crystal  symmetry  method  remark  result
CaAu₅In  I-4m2  DFT-r2SCAN  -  electronic DOS at the Fermi energy 0.31 per eV per atom
Sn2SCl2  P21/m  r2SCAN+rVV10  -  Sn–Cl nearest-neighbor distance 2.60 Å; Sn–S nearest-neighbor distance 2.62 Å
SrNiCuSi  P-3m1  DFT-r2SCAN  metallic, and in good metals electrons carry most of the heat  B/G 1.98; P-wave velocity VP 4.98 km s⁻¹; S-wave velocity VS 2.74 km s⁻¹; average sound speed v_avg 3.05 km s⁻¹; Debye temperature 342 K; minimum lattice thermal conductivity 0.82 W/(m K)
PbCdIn₂Cl₆  P4mm  r2SCAN+rVV10  -  normalized first moment of the occupied In 5s projected density of states about the VBM -1.95 eV; occupation n_5p per In atom 0.7; occupation n_3p per Cl atom 5.5; normalized first moment of the occupied Cl 3p projected density of states about the VBM -2.24 eV
K₃Ag₂CrF₉  P-3m1  r2SCAN+U  -  average Bader charge of K 0.91 e; average Bader charge of Ag 1.04 e; average Bader charge of Cr 2.03 e; average Bader charge of F -0.76 e
NbV₃Ga₂C₂  P3m1  DFT-r2SCAN  -  average Bader charge of Nb 1.17 e; average Bader charge of V 1.24 e; average Bader charge of Ga -0.64 e; average Bader charge of C -1.80 e
SrTi4(AsO4)6  R-3  DFT-HSE06  -  calculated minimum vertical gap between the valence and conduction bands 4.92 eV; calculated band gap in the presence of spin-orbit coupling 4.88 eV
BaMnO₂I  Cmcm  DFT-HSE06  -  size of the largest magnetic moment inside any manganese atomic sphere 3.24 Bohr magnetons